At the DFT-r2SCAN level, phosphorus oxynitride (Pmmn, orthorhombic) shows a net moment of 0.0 μB per atom.